First-principles data

* Mn2(CO3)3 (P1): r2SCAN+U mean Mn Bader volume 8.9 Å3, mean C Bader volume 3.3 Å3, mean O Bader volume 15.0 Å3